r2SCAN meta-GGA run on VAlFe2 in F222 (remark: doubtful) finished: calculated E_g = 0.00 eV
DFT (PBEsol) run on TiPd, (010)-oriented film, thickness: approx. 11 Å, indexing: ordered cell, substitution: Au for outermost Pd finished: electron work function = 4.66 eV
r2SCAN meta-GGA run on Mo₄InGeC₂ in P-6m2, chlorine incorporated on the carbon sublattice, 1-in-8 replacement finished: electronic density of states near the Fermi level (within about 0.4 eV) = 0.526 states/eV per atom
DFT (PBEsol) run on BaSrGe₂ in Pmc2₁ (remark: without LO-TO splitting) finished: highest-frequency Γ mode without LO–TO splitting = 196 cm^-1
PBEsol+DMFT run on HfNi4P2 in P42/mnm finished: maximum PM-phase persistent d-shell moment = 0.077 μ_B, highest instantaneous on-site magnetic moment of the d electrons = 0.993 μ_B, mass enhancement m*/m = 1.282
HSE06 hybrid DFT run on L12 Mn3Sb in Pm-3m finished: calculated E_g = 0.00 eV
HSE06 hybrid DFT run on Rh2AgGa2 in P4/mbm, (100) surface, 10.6 Å film finished: calculated E_g = 0.00 eV
r2SCAN+D3(BJ) run on Ga2Te2S3 in C2/m finished: volumetric mass density = 4.530 g/cm³, average nearest-neighbour interatomic distance = 2.455 angstrom, lattice parameter along the a axis = 13.07 angstrom, unit-cell parameter b = 3.758 angstrom, unit-cell parameter c = 8.988 angstrom, cell angle beta (conventional cell) = 125.4 degrees
DFT-LDA run on NiAs-type PtSn in P6₃/mmc, titanium incorporated on the platinum sublattice, 1-in-16 replacement (remark: doubtful: it includes the strain energy of another functional's geometry) finished: energy of substitution = 1.20 eV
MACE-MPA-0 (machine-learned potential) run on Cu₂In₃GaTe₈ in F222 (remark: doubtful: it relaxed to a cell whose proportions differ from the given one's by over 8%) finished: Voigt–Reuss–Hill shear modulus = 11.59 GPa, E_VRH = 30.26 GPa, frequency of the highest optical mode at Γ in the computed cell = 185.0 cm^-1, formation energy referenced to the P-42m phases of CuGa₂Te₄ and CuIn₂Te₄ = 2.855 meV per atom, Voigt-Reuss-Hill Poisson ratio ν_VRH = 0.305, longitudinal wave velocity of the polycrystalline aggregate = 2.712 km/s
HSE06 hybrid DFT run on InSbSnS in R3m, (11-20) surface, 7.1 Å film finished: calculated E_g = 1.04 eV
DFT (PBEsol) run on (110)-oriented Zr₂Ni₂GaSb surface in I-42d, 8.4 Å thick finished: calculated E_g = 0.00 eV
MACE-MPA-0 (machine-learned potential) run on CaPdIn₂ in Cmcm finished: bulk elastic modulus = 52 GPa
DFT (PBEsol) run on Zr3As2, (001) film, about 10 Å thick finished: lattice parameter along the a axis = 3.718 angstrom, unit-cell parameter b = 10.48 angstrom, average nearest-neighbour interatomic distance = 2.693 angstrom, thickness between the outermost atoms = 8.833 angstrom
DFT (PBEsol) run on IrPd₃Ge₂Si₂ in Pm finished: bulk elastic modulus = 170 GPa
MACE-MPA-0 (machine-learned potential) run on CrPd₁₄Te in P4/mmm, neutral vacancy on the palladium sublattice (site 3 of 5), 32-atom supercell, elemental reference states finished: defect formation enthalpy ΔH_f = 1.32 eV
SevenNet-0 (machine-learned potential) run on MgTiAuAg in F-43m, lithium incorporated on the silver sublattice, 1-in-8 replacement finished: energy of substitution = -0.06 eV
DFT (PBEsol) run on Ni₃Au₂CuSn₆ in P-3m1, neutral vacancy on the gold sublattice, supercell size: 36 atoms finished: electronic density of states near the Fermi level (within about 0.4 eV) = 0.453 states/eV per atom
HSEsol run on Ca₂WO₅ in C2 finished: calculated E_g = 5.13 eV
GAM run on MgNiP₂O₇ in C2, sulfur incorporated on the oxygen sublattice (site 1 of 4), 1-in-21 replacement finished: net magnetic moment of the simulation cell (spin only) = 6 μ_B, largest local spin magnetic moment μ_spin = 1.630 μ_B
rev-vdW-DF2 run on HfAu2In in Fm-3m finished: electronic density of states near the Fermi level (within about 0.4 eV) = 0.320 states/eV per atom
HSE12s run on AgFeF₄ in Cmcm, ruthenium incorporated on the iron sublattice, 1-in-6 replacement (remark: not the ground state; doubtful) finished: calculated largest energy gap near the Fermi level = 2.872 eV
DFT (PBEsol) run on (110)-oriented CaNiIn₄ surface in Cmcm, 12.7 Å thick finished: surface energy σ = 0.93 J/m^2
DFT (PBEsol) run on (010)-oriented VMo₃ surface in Immm, 6.5 Å thick finished: electron work function = 4.85 eV
DFT (PBEsol) run on ScAl₂ in Cmmm finished: electronic density of states near the Fermi level (within about 0.4 eV) = 0.398 states/eV per atom
DFT (PBEsol) run on (11-20)-oriented CoNi₃ surface in P-6m2, 4.9 Å thick finished: average nearest-neighbour interatomic distance = 2.374 angstrom, height difference between the highest and lowest nuclei in the film = 3.502 angstrom, minimum distance between any two atoms = 2.344 angstrom
r2SCAN meta-GGA run on Ca₂Pd₄SnGe₃ in C222, aluminum incorporated on the germanium sublattice (4-fold site), 1-in-9 replacement finished: lattice parameter along the a axis = 6.050 angstrom, unit-cell parameter b = 6.055 angstrom, unit-cell parameter c = 10.65 angstrom, average distance from the dopant site to its 4 nearest neighbors = 2.630 angstrom, lattice volume change on a per-atom basis = -0.225 %
PET-MAD-S 1.6 (machine-learned potential) run on (010)-oriented TiMo₃ surface in P2₁/m, 8.8 Å thick finished: surface energy σ = 2.85 J/m^2
DFT (PBEsol) run on LiVPO₅ in Pnma, magnesium incorporated on the lithium sublattice, 1-in-4 replacement finished: net magnetic moment of the simulation cell (spin only) = 5.001 μ_B, largest local spin magnetic moment μ_spin = 1.229 μ_B
DFT (PBEsol) run on Cr4ZnGaS8 in I-4m2, neutral Zn interstitial, 28-atom cell, from the pure elements finished: defect formation enthalpy ΔH_f = 1.98 eV
SOGGA run on Ag10In3SnSb2 in Pm, neutral Sb vacancy (next to 5 Ag, 2 In and 2 Sn), 32-atom cell, from the pure elements (remark: doubtful: it includes the strain energy of another functional's geometry) finished: defect formation enthalpy ΔH_f = 1.24 eV
DFT (PBEsol) run on Ir₄Co₆AgRh in Fmm2 (remark: doubtful) finished: magnetic moment = 0.79 μ_B/atom